DFT results

A Mo atom occupying a W lattice site (Mo_W) (site 1 of 3) in TaW3Se7Te (space group P3m1, #156) (16.7% Mo) was studied in HSE06+D3(BJ) (remark: doubtful: the cells may be in different spin or electronic states, so their differences needn't come from the stated change), where its DOS within ~0.4 eV of EF equals 0.128 states/eV per atom. Within r2SCAN meta-GGA, BaWN3 (space group P1, #1) is found to have an a-axis lattice constant of 3.722 Å, a b of 6.610 Å and a lattice constant c of 6.881 Å. Within r2SCAN meta-GGA, LaZn3Al (space group I4mm, #107) is found to have a DOS within ~0.2 eV of EF of 0.397 states/eV per atom. Within r2SCAN+D3(BJ)-ATM, a neutral Mg vacancy (V_Mg) (site 1 of 2) in Mg3Pd12Ag (space group P4/mmm, #123) (32-atom cell, from the pure elements) is found to have a formation enthalpy of 3.27 eV. Within DFT (PBEsol), UBi2O6 (space group P-3m1, #164) is found to have an E_form of -2.08 eV per atom. Within HSE03, Fe7Co2(10-10) surface (space group P-3m1, #164) (13.7 Å film) (remark: doubtful: it includes the strain energy of another functional's geometry) is found to have a surface energy σ of 2.37 J/m2. A neutral Cl vacancy (4-fold site) in Sr4OCl6 (space group P63mc) (44-atom cell, from the pure elements) was studied in HSE06 hybrid DFT, where its formation enthalpy equals 4.67 eV. Within HISS, YAu4(100) surface (space group C2/m, #12) (10.0 Å film) (remark: doubtful: it includes the strain energy of another functional's geometry) is found to have a surface energy σ of 1.39 J/m2. Within HSE06 hybrid DFT, a Pb atom occupying a Sn lattice site (Pb_Sn) in Y2SnTe4 (space group P-1, #2) (1 in 5) is found to have a substitution energy E_sub of -0.48 eV. Within r2SCAN meta-GGA, Na3Cu3P2Se7S (space group P1) is found to have an electron band mass of 0.26 m₀. Within DFT (PBEsol), Tm2Pd2In (space group P4/mbm, #127) is found to have a net spin moment of 0.54 μB/atom. Within TASK, a Pt atom occupying a Si lattice site (Pt_Si) in Mg2SiO4 (space group Cmc21, #36) (1 in 10) is found to have a calculated maximum gap around the Fermi energy of 2.914 eV and a calculated energy gap between occupied and unoccupied states of 2.914 eV. In the lab, undoped Mg2SiO4 (forsterite, Pnma) shows a band gap of 8.4 eV (single crystal). Within DFT (PBEsol), a (10-10) film of Sc3Pt2Ga3 (about 12 Å thick (on the ordered crystal's own axes), with Pd for the outermost Pt) (remark: doubtful) is found to have a DOS within ~0.2 eV of EF of 0.576 states/eV per atom. ZrMoGe(001) surface (space group Pnma, #62) (12.4 Å film) was studied in r2SCAN+SOC (remark: doubtful: it includes the strain energy of another functional's geometry), where its surface energy σ equals 2.29 J/m2. Within r2SCAN meta-GGA, BaAg2VSe2S2 (space group C2) (remark: doubtful: it includes the strain energy of another functional's geometry) is found to have an E_form of -1.00 eV per atom. CrMoFe8Rh2 (space group P-4m2, #115) was studied in MACE-MPA-0 (machine-learned potential), where its volume equals 12.2 Å³ per atom. Cd5SSe4 (space group I-4m2, #119) was studied in DFT (PBEsol) (remark: doubtful: it relaxed to a cell whose proportions differ from the given one's by over 8%), where its calculated maximum gap around the Fermi energy equals 0.553 eV and its calculated energy gap between occupied and unoccupied states equals 0.553 eV. A neutral Te-on-S antisite (Te_S) in Pb6S2Se3Te (space group P-3m1, #164) (48-atom cell) was studied in AM05, where its calculated maximum gap around the Fermi energy equals 0.378 eV and its calculated energy gap between occupied and unoccupied states equals 0.378 eV. ZrTiNi2Ge2(11-20) surface (space group R3m, #160) (4.0 Å film) was studied in DFT (PBEsol), where its surface energy σ equals 2.17 J/m2. Within SevenNet-l3i5 (machine-learned potential), Zr2PdGa (space group P4/mmm, #123) (remark: doubtful: it relaxed to a cell whose proportions differ from the given one's by over 8%) is found to have a C44 of 31.31 GPa and a Voigt-Reuss-Hill Poisson ratio ν_VRH of 0.428. Within HSE06 hybrid DFT, the (010) surface of Cu3BiS4 (space group Pmn21) (13.0 Å film) (remark: doubtful: it includes the strain energy of another functional's geometry) is found to have a surface energy σ of 0.25 J/m2. Sr5N2Se2(110) surface (space group C2/m, #12) (9.2 Å film) was studied in HSEsol, where its calculated band gap equals 1.51 eV. GeSb2Te4(10-11) surface (space group R-3m, #166) (11.0 Å film) was studied in DFT-LDA, where its workfunction equals 4.56 eV. A neutral Sb-on-Ir antisite (Sb_Ir) in LaIrSbO (space group P4/nmm, #129) (32-atom cell, from the pure elements) was studied in DFT-LDA (remark: doubtful: it includes the strain energy of another functional's geometry), where its formation enthalpy equals 1.53 eV.